Simulation summary

[r2SCAN+D3(BJ)] NbSn4S8Se2 (P-3m1, trigonal), Bi dopant on a Se site, substituted fraction x = 1/6 (remark: doubtful: the cells may differ in a second way, such as a distortion that only some of them made, so their differences needn't come from the stated change): average distance from the impurity site to the 3 nearest atoms = 2.874 Å
[r²SCAN] VSnSe4, S substituting for Se (next to 2 Sn and 1 V) in a sheet, 4.17% S: average distance from the impurity site to the 3 nearest atoms = 2.519 Å
[r²SCAN] CaPdF5 (calcium palladium fluoride) (C2/c, monoclinic), O dopant on a F site (site 1 of 3), with 10% oxygen (remark: doubtful: the cells may be in different spin or electronic states, so their differences needn't come from the stated change): average distance from the impurity site to the 3 nearest atoms = 2.082 Å, relative change in mean atomic volume = -9.259 %
[PBEsol] D011 nickel trialuminide, Fe dopant on an Al site (3-fold site), with 8.33% iron: average distance from the impurity site to the 3 nearest atoms = 2.388 Å, relative change in mean atomic volume = -4.956 %
[r2SCAN+rVV10] alpha-arsenic tritelluride (C2/m, monoclinic), Mn dopant on a Te site (site 3 of 3), substituted fraction x = 1/18: average distance from the impurity site to the 3 nearest atoms = 2.725 Å, relative change in mean atomic volume = -2.613 %
[r2SCAN+D3(BJ)] In3AlSe6 (indium aluminum selenide) (Cm, monoclinic), Bi dopant on a Se site (site 2 of 6), substituted fraction x = 1/18: average distance from the impurity site to the 3 nearest atoms = 2.965 Å, relative change in mean atomic volume = 0.247 %
[HSE06] LiBaBO3 (P21/c, monoclinic), Ga dopant on a B site, substituted fraction x = 1/8 (remark: doubtful: a label or description may not fit the structure that was computed): average distance from the impurity site to the 3 nearest atoms = 1.799 Å
[r2SCAN+rVV10] β-selenium dioxide, Nb dopant on a Se site (site 1 of 2), substituted fraction x = 1/8: average distance from the impurity site to the 3 nearest atoms = 2.004 Å, relative change in mean atomic volume = 1.449 %